First-principles data

Calculations on SnGe5P6 in Cm with HSE06+D3(BJ) yield a density of states within about 0.4 eV of the Fermi level of 0.035 states/eV per atom.
Calculations on CaNi4O8 in R-3m (-1% uniaxial strain along [0001]) with PBEsol+SOC yield a density of states within about 0.4 eV of the Fermi level of 0.575 states/eV per atom, a largest spin moment on one atom of 1.300 μB and a largest orbital moment on one atom, in size of 0.099 μB.
With WC, we obtain for TiSi4TaC6 in #156 (under biaxial strain of +2.4% in the (10-10) plane, other dimensions fixed) (remark: doubtful: the average over energy may be far from the value at the Fermi level itself, and can even change the other way) a density of states within about 0.4 eV of the Fermi level of 0.185 states/eV per atom.
Calculations on Y3Zn2CdIn6 in #12 (+1% uniaxial strain parallel to [010]) with SOGGA11 yield a density of states within about 0.4 eV of the Fermi level of 0.401 states/eV per atom, an energy relative to the unstrained cell of 0.267 meV/atom and a uniaxial stress, positive in tension of 0.798 GPa.
With r2SCAN, we obtain for Mo6IrPt in #200 a density of states within about 0.4 eV of the Fermi level of 1.066 states/eV per atom, a shear modulus (Hill average) of 95.76 GPa, a Young's modulus (Hill average) of 258.9 GPa, a highest zone-centre vibration of the computed cell of 254.7 cm⁻¹, an energy of mixing from Mo3Ir and Mo3Pt in the Pm-3n structure of 9.598 meV/atom and a Poisson's ratio (Hill average) of 0.352.
Calculations on SrZnHgAl2 in #63 with SCAN yield a density of states within about 0.4 eV of the Fermi level of 0.351 states/eV per atom.
With r2SCAN+D3(BJ)+SOC, we obtain for Zr3RuPt2 in #123 a density of states within about 0.4 eV of the Fermi level of 0.695 states/eV per atom.
With PBEsol, we obtain for Pt4AgCu5 in #47 a density of states within about 0.4 eV of the Fermi level of 0.829 states/eV per atom, a shear modulus (Hill average) of 65.92 GPa, a Young's modulus (Hill average) of 178.2 GPa, a Poisson's ratio (Hill average) of 0.352, a longitudinal speed of sound in a polycrystal of 4.394 km/s and a transverse speed of sound in a polycrystal of 2.101 km/s.
With HSE06, we obtain for o-MAX TiMo2AlC2 a density of states within about 0.4 eV of the Fermi level of 0.353 states/eV per atom.
Calculations on Sc3Ir2Sn in #123 with PBEsol yield a density of states within about 0.4 eV of the Fermi level of 0.448 states/eV per atom.
With HSE06, we obtain for In4NSb2As in Pm a density of states within about 0.4 eV of the Fermi level of 0.076 states/eV per atom, a highest zone-centre vibration of the computed cell of 489.6 cm⁻¹ and an energy of mixing from In4NSb3 and In4NAs3 in the Pmm2 structure of 0.871 meV/atom.
With r2SCAN+rVV10, we obtain for HfSn4Se9Te in #156 a density of states within about 0.4 eV of the Fermi level of 0.085 states/eV per atom.
Calculations on Hf2Ge in #140 with LDA yield a density of states within about 0.4 eV of the Fermi level of 0.442 states/eV per atom.
Calculations on Ca2ZnCd3Ga2Al2 in #5 with LDA yield a density of states within about 0.4 eV of the Fermi level of 0.351 states/eV per atom.
With PBEsol, we obtain for Cr2MoRu in #166 (using the Cr2MoFe cell parameters) a density of states within about 0.4 eV of the Fermi level of 1.462 states/eV per atom and a highest zone-centre vibration of the computed cell of 268.2 cm⁻¹.
With LDA, we obtain for Ga7AlN5As3 in #156 ((0001)-plane biaxial strain: -4.5%) a density of states within about 0.4 eV of the Fermi level of 0.141 states/eV per atom.
Calculations on Fe2NiTe3 in #167 with PBEsol yield a density of states within about 0.4 eV of the Fermi level of 0.936 states/eV per atom, a shear modulus (Hill average) of 63.26 GPa, a Young's modulus (Hill average) of 164.1 GPa, a highest zone-centre vibration of the computed cell of 247.6 cm⁻¹, a Poisson's ratio (Hill average) of 0.297 and a longitudinal speed of sound in a polycrystal of 4.915 km/s.
With TM, we obtain for PdInSn in #216 a density of states within about 0.4 eV of the Fermi level of 0.368 states/eV per atom.
With r2SCAN, we obtain for Sr6Ag3AlSn2 in #5 (+2% [001] uniaxial strain, lateral dimensions fixed) a density of states within about 0.4 eV of the Fermi level of 0.640 states/eV per atom, an energy relative to the unstrained cell of 2.413 meV/atom and a uniaxial stress, positive in tension of 1.103 GPa.
Calculations on TiMo3S6Te2 in #156 with HSE06+D3(BJ) yield a density of states within about 0.4 eV of the Fermi level of 0.110 states/eV per atom, a shear modulus (Hill average) of 44.15 GPa, a Young's modulus (Hill average) of 108.4 GPa, an elastic constant C11 of 216.8 GPa, an elastic constant C12 of 53.76 GPa and an elastic constant C13 of 14.21 GPa.
With MS-B86bl, we obtain for VSSe in P3m1 a density of states within about 0.4 eV of the Fermi level of 0.257 states/eV per atom, a spin polarisation near the Fermi level of -26.99 % and a largest spin moment on one atom of 1.032 μB.
With LDA, we obtain for Ti2ZrSnS8 in #8 a density of states within about 0.4 eV of the Fermi level of 0.185 states/eV per atom.
Calculations on SrCd2GeSi in #42 with SOGGA yield a density of states within about 0.4 eV of the Fermi level of 0.354 states/eV per atom.
Calculations on BaZn2 in #191 with HSEsol+SOC yield a density of states within about 0.4 eV of the Fermi level of 0.697 states/eV per atom.
With PBEsol, we obtain for BaCd2AgZn in #42 a density of states within about 0.4 eV of the Fermi level of 0.602 states/eV per atom.
Calculations on Ba6InGaO10 in #121 with r2SCAN yield a density of states within about 0.4 eV of the Fermi level of 1.078 states/eV per atom and a highest zone-centre vibration of the computed cell of 627.1 cm⁻¹.
With r2SCAN, we obtain for BaPtNi in #74 a density of states within about 0.4 eV of the Fermi level of 0.525 states/eV per atom and a highest zone-centre vibration of the computed cell of 158.7 cm⁻¹.
With r2SCAN, we obtain for zirconium ditelluride (ZrTe2) in #227 (using the TiTe2 cell parameters) a density of states within about 0.4 eV of the Fermi level of 0.233 states/eV per atom.
With HSE06, we obtain for InSb-IV in Cmcm (+2.4% uniaxial strain along [001]) a density of states within about 0.4 eV of the Fermi level of 0.322 states/eV per atom.
Calculations on HfNb4Mo in #38 with r2SCAN yield a density of states within about 0.4 eV of the Fermi level of 1.123 states/eV per atom, a highest zone-centre vibration of the computed cell of 216.8 cm⁻¹ and an energy of mixing from Hf5Mo and Nb5Mo in the Cmmm structure of 34.74 meV/atom.
Calculations on Hf2Sb in #69 with PBEsol yield a density of states within about 0.4 eV of the Fermi level of 0.631 states/eV per atom and a highest zone-centre vibration of the computed cell of 211.6 cm⁻¹.
Calculations on Ti2MoC2Si in #187 with r2SCAN yield a density of states within about 0.4 eV of the Fermi level of 0.407 states/eV per atom.